β-Si3N4(0001) with 6.0 OH/nm² and 6.0 NH/nm², band of the bend of OH bonded to Si (mixed with the antisymmetric Si-N stretch of NH bonded to two Si; Si-O stretch of OH bonded to Si; the higher in wavenumber of 2 such; one mode per cell) at the reacting site after the step O-H* + HfCl4 → O-HfCl3* + HCl, slab model with a cell area of 1.5 nm² by rev-vdW-DF2 (remark: not checked against measurements; the product may have lower forms) -> IR band intensity per simulation cell (electric field along the surface normal) 0.3 km/mol
α-cristobalite SiO2(101) with 4.9 single silanols per nm², band of the symmetric Ru-C stretch of CH bonded to two C and Ru (mixed with the skeletal bend at Ru bonded to seven C and O; one mode per cell) at the reacting site after the step O-H* + RuCpEt(CO)2 → O-Ru(C5H5)(CO)2* + C2H6, 1.6 nm² cell by DFT-PBEsol (remark: not checked against measurements; the product may have lower forms; less sure, as it couples to atoms that were held) -> IR band intensity per simulation cell (electric field along the surface normal) 3.4 km/mol
OH-terminated Si(111) (one OH per surface Si atom), band of the bend of OH bonded to Si (5 modes per cell) at the reacting site before the step O-H* + MoO2Cl2 → O-MoO2Cl* + HCl, slab model with a cell area of 1.2 nm² by DFT-PBEsol (remark: not checked against measurements; an idealized termination) -> IR band intensity per simulation cell (electric field along the surface normal) 130 km/mol